Computed values

low-density a-InGaZnO4 model with ρ = 5.53 g·cm⁻³, Zn atom (bonded to 4 O at 1.91 to 2.06 Å), quenched, defect-free, sample ID 6 | r²SCAN (remark: such values missed their lab check; a learned potential made the glass) | C_Q (e²qQ/h) of ⁶⁷Zn: -23.7 MHz | quadrupolar asymmetry parameter η_Q: 0.13
amorphous mixed oxide of indium, gallium and zinc in the atomic proportions 1:1:4, Zn atom (bonded to 5 O; to 4 O without the defect; 2.35 Å from the defect) at interstitial H (charge +1; as a hydroxyl; nearest metals Zn at 2.3 Å, Ga at 2.4 Å, Ga at 2.7 Å, Zn at 2.8 Å and Zn at 3.2 Å) | LAK on r2SCAN geometries (remark: such values missed their lab check; a learned potential made the glass; includes a lasting rearrangement of the glass) | C_Q (e²qQ/h) of ⁶⁷Zn: -9.2 MHz